Calculated properties

orthorhombic Ag1 Cd2 In1 S4 [Pmn2₁] / r2SCAN meta-GGA / density 4.77 g/cm^3 / energy relative to competing phases 1 meV/atom / cohesive energy of the solid 3.10 eV/atom
orthorhombic nickel chromate [Cmcm] / r2SCAN meta-GGA / density 4.26 g/cm^3 / energy relative to competing phases -93 meV/atom / cohesive energy of the solid 4.88 eV/atom
rhombohedral Bi1 Nd2 Sb1 [R-3m] / r2SCAN+rVV10 / density 7.75 g/cm^3 / energy relative to competing phases 0 meV/atom / electronic density of states at the Fermi level N(E_F) 0.12 per eV per atom
Tb4Se5 [I4/m] / r2SCAN meta-GGA / density 7.24 g/cm^3 / energy relative to competing phases 8 meV/atom / electronic density of states at the Fermi level N(E_F) 0.33 per eV per atom